Computed values

Within HSE06, B on C's site next to interstitial H in 4H-SiC (P63mc) (4H polytype, charge -1, spin 1/2, on the quasi-cubic site of C, about Cs symmetry) (remark: this charge is never the stable one) is found to have a net spin on all the B atoms of 0.08 electrons, a net spin on all the C atoms of 0.26 electrons, a net spin on all the H atoms of 0.16 electrons and a net spin on all the Si atoms of 0.50 electrons.
A Mn_i-B_Si pair in diamond cubic Si (charge +1, spin 5/2, about C3v symmetry) was studied in PBEsol on HSE06 geometries, where its net spin on all the B atoms equals 0.10 electrons, its net spin on all the Mn atoms equals 3.26 electrons and its net spin on all the Si atoms equals 1.64 electrons.
Within DD-PBE0 on HSE06 geometries, a H_i-B_Si pair in Si2N2O (No. 36) (charge +1, spin 1/2, about C1 symmetry) is found to have a net spin on all the B atoms of -0.01 electrons, a net spin on all the H atoms of 0.00 electrons, a net spin on all the N atoms of 0.94 electrons, a net spin on all the O atoms of 0.07 electrons and a net spin on all the Si atoms of 0.00 electrons.
Within DD-PBE0 on HSE06 geometries, a Vac_N-B_Si pair in β-Si3N4 (charge -1, spin 1/2, on the N site with 3 Si at a mean 1.73 Å, about Cs symmetry) (remark: this charge is never the stable one) is found to have a net spin on all the B atoms of 0.01 electrons, a net spin on all the N atoms of 0.28 electrons and a net spin on all the Si atoms of 0.70 electrons.
Within DD-PBE0 on HSE06 geometries, B on Mg's site in MgO (Fm-3m) (charge 0, spin 1/2, about C3v symmetry) is found to have a net spin on all the B atoms of 0.68 electrons, a net spin on all the Mg atoms of 0.04 electrons and a net spin on all the O atoms of 0.28 electrons.
A C_B center in BN (No. 216) (charge 0, spin 1/2, about C3v symmetry) was studied in DD-PBE0 on HSE06 geometries (remark: this charge is never the stable one), where its net spin on all the B atoms equals 0.18 electrons, its net spin on all the C atoms equals 0.55 electrons and its net spin on all the N atoms equals 0.27 electrons.
A Cu_i-B_Si pair in quartz (SiO2) (No. 154) (charge +1, spin 1/2, about C1 symmetry) was studied in DD-PBE0 on HSE06 geometries, where its net spin on all the B atoms equals 0.00 electrons, its net spin on all the Cu atoms equals 0.84 electrons, its net spin on all the O atoms equals 0.16 electrons and its net spin on all the Si atoms equals 0.00 electrons.
B on Ga's site next to a vacancy of Ga in wurtzite GaN (P63mc) (charge -1, spin 1, about C1 symmetry) was studied in DD-PBE0 on HSE06 geometries, where its net spin on all the B atoms equals -0.01 electrons, its net spin on all the Ga atoms equals -0.01 electrons and its net spin on all the N atoms equals 2.02 electrons.